Within DFT (r2SCAN), the (211) surface of Bi12SiO20 in I23 is found to have a surface energy of 0.59 J/m^2.
Al2 As5 Cu1 Ge1 Si1 in C2, #5 (wavelength: 193) was studied in HSE06 with independent particles, at long wavelengths, where its static refractive index (HSE06, independent-particle approximation) equals 3.22 and its HSE06 independent-particle birefringence in the long-wavelength limit equals 0.006.